| compound | symmetry | case | method | remark | result |
|---|---|---|---|---|---|
| a-SiO2 (4.1 F/nm²) | - | etch step (*O)3SiF + H2O(g) → (*O)2SiF(OH) + *OH (H2O breaking the Si-O back bond), Si site with initial bond lengths Si-F 1.56 Å and Si-O 1.61, 1.62, 1.64 Å, breaking the 1.62 Å bond, 1.45 nm² cell | transition-state theory on RPBE//r2SCAN+rVV10 | r2SCAN+rVV10 missed its lab check on barriers; one patch of a glass that a learned potential made; one site of one small amorphous model; the surface is metastable, as it has a lower form | log10 of the rate of crossing the barrier in s⁻¹ (from the gas at 1 Torr, per free site, 25 °C) -18.7; log10 of the rate of crossing the barrier in s⁻¹ (from the gas at 1 Torr, per free site, 250 °C) -9.9; log10 of the rate of crossing the barrier in s⁻¹ (from the gas at 1 Torr, per free site, 600 °C) -5.1 |
| MgAl2O4 spinel | Fd-3m | Sr on Mg's site, with the pure elements as reservoirs | r2SCAN with HSE06 band edges | not checked against measurements | formation energy with Fermi level in mid gap 2.26 eV; most stable charge with Fermi level in mid gap 0.00 e |
| ordered GeSe0.75S0.25 | P-1, triclinic | substitutional P impurity at the Se site, chemically ordered alloy, 2i site, 3 Ge neighbors, mean bond length 2.56 Å | DD-RSH-CAM | a charge may not be stable; this method missed its lab check | transition level above valence band (+1/-1) 0.06 eV; transition level below conduction band (+1/-1) 1.35 eV |
| TiO2 | I41/amd | anatase structure, in shear on (011) along [100], other stresses relaxed | r2SCAN | - | strain normal to the plane (at 14.9% shear strain) -0.8 %; strain normal to the plane (at 15.3% shear strain) -1.0 %; strain normal to the plane (at 15.8% shear strain) -2.3 %; strain normal to the plane (at 17.5% shear strain) -2.7 % |
| polar orthorhombic HfO2 | Pca21, orthorhombic | substitutional Al impurity at the Hf site adjacent to a substitutional N impurity at the O site, charge +1, spin 1/2, on the O site with 3 Hf at a mean 2.10 Å, about C1 symmetry, nucleus: O with 1 N at 1.41 Å and 2 Hf at 2.15 to 2.27 Å, 1.41 Å from the atom with the most spin | HSE06 | the electron may be partly the host's own | net p spin on the atom (in its PAW sphere) 0.067 electrons |
| gas-phase abstraction Al(CH3CH(CH3)O)(CH3)2 + O → Al(CH3CH(CH3)O)(CH2)(CH3) + OH | - | - | r2SCAN-D4//ωB97X-D3(BJ) | - | reaction enthalpy at 298 K -37.5 kJ/mol |
| cubic GaP | - | missing P atom adjacent to H at an interstitial site, charge +2, C3v symmetry, local vibrational mode: the highest of 2, mainly a stretch of Ga-H | PBEsol at r2SCAN's lattice | - | harmonic wavenumber (64-site cell, one k-point) 1469 cm-1 |
| W2C | P-31m, trigonal | dissolved Bi, chemical potentials bounded by the elemental phases or spontaneous vacancy formation, competing compounds not considered | PBEsol on r2SCAN geometries | the same calculation in r2SCAN missed its lab check; this route is in doubt | equilibrium activation energy of diffusion by W vacancies, from its most stable site (W-rich) 3.95 eV; equilibrium activation energy of diffusion by W vacancies, from its most stable site (C-rich) 3.85 eV |
| amorphous 1:4:1 indium-gallium-zinc oxide | - | Zn atom (bonded to 4 O at 1.87 to 2.09 Å), quenched, defect-free, sample ID 5 | r2SCAN | such values missed their lab check; a learned potential made the glass | quadrupole coupling C_Q of ⁶⁷Zn 25.9 MHz; field-gradient asymmetry η 0.62 |
| T-phase (P42/nmc) Hf0.5Zr0.5O2 (112) film with 8 layers of metal ions and vacuum on both sides | - | planes indexed in a 3.6 × 3.6 × 5.2 Å lattice, alternating hafnium and zirconium planes, 2 Cl replacing oxygen at each of 1 site(s) per 37 Å² per face | r2SCAN+rVV10 | not checked against measurements; it may have no barrier to the lower form; only metastable; the k-mesh can miss a band edge | ionisation energy (face with the higher vacuum level) 8.36 eV; ionisation energy (face with the lower vacuum level) 8.25 eV; electron affinity (face with the higher vacuum level) 4.41 eV; electron affinity (face with the lower vacuum level) 4.31 eV |
| rutile GeO2 (P42/mnm) doped with Sn on 2.08% of the Ge sites (7.5×10²⁰ cm⁻³) | - | periodic dopants in charge state q = 0, undoped lattice parameters from r2SCAN, w/o SOC | LAK on r2SCAN geometries | not checked against measurements | dopant scattering potential for electrons (rms matrix element times cell volume, between states 0.62 Å⁻¹ apart and 1.07 eV from the band edge) 8 eV Å³ |
| gas-phase dissociative electron attachment e⁻ + Co(CO)2(NO)(NCMe) → Co(CO)(NO)(NCMe)⁻ (rearranged) + CO | - | NCMe: acetonitrile | ωB97M-V//ωB97X-D3(BJ) | not checked against measurements; the double hybrid and the other functionals disagree; spin-contaminated | thermochemical threshold energy at 0 K 0.06 eV |
| the second intermediate in the aqueous cleavage of the Si-Ge bond of Si(OH)F2-GeH3 (a cluster model of SiGe) by water | - | 3 further explicit waters, in pure water, associative path; at this point: with the bond broken and a new group on the center | B3LYP-D4/C-PCM | - | Si-Ge distance (bond to the leaving group) 4.279 Å |
| reaction Ru(cymene)(tmm)* → Ru(cyclo[C(C(CH3)2)CHCHC(CH3)CHCH])(tmm)* + H* on Ru(0001) precovered with 10.1 H per nm² | - | 1.59 nm² cell, cymene: p-cymene, tmm: trimethylenemethane | harmonic transition-state theory on rev-vdW-DF2 | this method missed its lab check on clean surfaces' barriers; the search may have missed a lower arrangement of the layer; any barrier to entering the layer is left out; may be too fast, as any rise to the separated fragments isn't counted | log10 of the reaction probability per collision from the gas (300 °C, if the layer doesn't block it) 0.0 |
| the reaction CCHCH2CHC* + O* → CCHCHCHC* + OH* on Pt(111) | - | - | RPBE//rev-vdW-DF2 | not checked against measurements | reaction energy (each species adsorbed separately) -0.10 eV |
| an N dangling bond (backed by two Si) with Se in place of the N near the interface of Si4O5N2 on Si(001) | - | 3.7 Å into the amorphous Si4O5N2 from interface 2 | HSE06 | one site in one model; shallow levels aren't counted | stable charge across the gap of Si 0.00 e |
| reaction Mo((CH3)3CN)2(N(CH3)2)2* → Mo(CH3C(CH2)(CH3)N)((CH3)3CN)(N(CH3)2)2* + H* on Si-terminated tetragonal MoSi2(112) precovered with 19.4 Mo per nm² | - | cell cross-section 1.65 nm^2 | optB88-vdW//rev-vdW-DF2 | the same calculation in rev-vdW-DF2 missed its lab check on clean surfaces' barriers; an adsorbed state may be short-lived | activation barrier from the adsorbed reactant 0.66 eV |
| TaAl3 | I4/mmm, tetragonal | tI8 D0₂₂, stretched along [111] under uniaxial stress | r2SCAN | - | strain energy (at 1% tensile strain) 1.3 meV/atom; strain energy (at 2.5% tensile strain) 8.1 meV/atom; strain energy (at 5% tensile strain) 30.3 meV/atom; strain energy (at 7.5% tensile strain) 63.9 meV/atom; strain energy (at 10% tensile strain) 106.5 meV/atom; strain energy (at 12.5% tensile strain) 154.6 meV/atom |
| an N dangling bond (backed by two Si) near the interface of nitrided SiO2 on Si0.75Ge0.25(110) strained to Si | - | 0.3 Å into the amorphous SiO2 from interface 2, total charge 0, reaction: N-H → bare N + H on a nearby anion | HISS | one path at one site in one model; not checked against measurements | forward barrier 2.51 eV; reverse barrier 0.06 eV; reaction energy (final less initial state) 2.45 eV |
| the aqueous cleavage of the Ge-O bond of Ge(GeH3)2(OH)-OGeH3 (a cluster model of germanium's native oxide) by HF2⁻ | - | 3 further explicit waters, etchant at 1 mol/L, associative path | LC-ωPBE-D3(BJ)/SMD//B3LYP-D4 | this method missed its lab check; the change with temperature is unreliable | log10 of the Eyring rate per bond in s⁻¹ (80 °C, 1 mol/L of etchant) 4.7 |
| a-InZnO (In:Zn = 1:5) | - | Zn atom (bonded to 4 O; 3.52 Å from the defect) at interstitial H (charge +1; as a hydroxyl; nearest metals Zn at 2.4 Å, Zn at 2.5 Å, Zn at 2.5 Å, Zn at 2.6 Å and In at 2.7 Å) | r2SCAN | such values missed their lab check; a learned potential made the glass | quadrupole coupling C_Q of ⁶⁷Zn 25.5 MHz; field-gradient asymmetry η 0.88 |
| Ni/ML-WS2 (single adatom) at 1.5% biaxial tension | - | - | PBEsol | the same calculation in r2SCAN+rVV10 missed its lab check on metal adatoms | adsorption energy from the free atom (negative if bound) -3.855 eV |
| amorphous 2:1:2 indium-gallium-zinc oxide | - | O atom (bonded to 1 In, 1 Ga and 1 Zn; to 2 In and 1 Ga without the defect; 2.50 Å from the defect) at interstitial H (charge -1; as a hydroxyl; nearest metals Zn at 2.3 Å, Zn at 2.4 Å, In at 2.4 Å, Zn at 2.5 Å and Ga at 3.3 Å) | LAK on r2SCAN geometries | such values missed their lab check; a learned potential made the glass; it may ionize in a larger cell; metals trap two of the electrons, and in HSE06 such forms are almost never as stable as charge +1 | quadrupole coupling C_Q of ¹⁷O 4.18 MHz |
| amorphous 2:1:3 indium-gallium-zinc oxide | - | O atom (bonded to 2 In, 1 Ga and 1 Zn; 3.84 Å from the defect) at interstitial H (charge +1; as a hydroxyl; nearest metals Zn at 2.4 Å, Ga at 2.4 Å, In at 2.4 Å, Zn at 2.6 Å and In at 2.7 Å) | HSE06 on r2SCAN geometries | such values missed their lab check; a learned potential made the glass; includes a lasting rearrangement of the glass | quadrupole coupling C_Q of ¹⁷O 2.65 MHz |